When C14H20CuF12N2O2 in P2/c (pressurized to 1.5 GPa) is calculated with SevenNet-l3i5+D3(BJ) (machine-learned potential), the lowest optical phonon at the zone centre (negative if imaginary) is 21.85 cm⁻¹.
When SbTe3Y4 in Cmmm is calculated with OFR2 (remark: doubtful: it includes the strain energy of another functional's geometry), the formation energy is -1.4 eV per atom.